Calculations on Sn(Pt) in In₇Pt₃ (Im-3m) (sublattice concentration 1/12) with r2SCAN yield a lattice parameter a of 9.572 Å, an average nearest-neighbor distance at the 9-coordinate dopant site of 3.025 Å and a volume change per atom of 2.173 %. Calculations on the (100) surface of SrMgPdSi2 (I-4m2) (4.2 Å film) with LDA yield an E_vac − E_F of 2.37 eV. With r2SCAN, we obtain for the (11-20) surface of Fe2Co3Pd3 (P3m1) (4.0 Å film) a theoretical band gap of 0.00 eV. Calculations on Al₃InAs₂Sb₂ (R3m) with HSE06 yield a lattice parameter a of 4.266 Å, a lattice constant c of 41.82 Å, a D_calc of 4.452 g/cc, an avg. NN distance r_NN of 2.571 Å and a closest atom–atom distance of 2.453 Å.